Calculated properties

With transition-state theory on optB88-vdW//r2SCAN+rVV10 (no better than guessing on published processes), we obtain for the initial uptake of RuO4 after the inhibitor (dimethylamino)trimethylsilane (100 Pa; a full layer wherever it stays) on adsorbate-free Cu(111) against model SiOCH (methylated a-SiO$_{2}$, 2.8 Si-bound CH$_{3}$ and 1.4 OH per square nanometre) (P$_{prec}$ = 10 Pa) (remark: r2SCAN+rVV10 missed its lab check on sticking probabilities; first steps on ideal surfaces, not a film's selectivity; one patch of a glass that a learned potential made; the slab may have a lower form; this approach missed its lab check on selectivity; uptake on Cu(111) may be too high; uptake on SiOCH is rough) a log10 of the uptake rate on Cu(111) over that on SiOCH (150 °C) of 11.8 and a log10 of the uptake rate on Cu(111) over that on SiOCH (250 °C) of 11.1.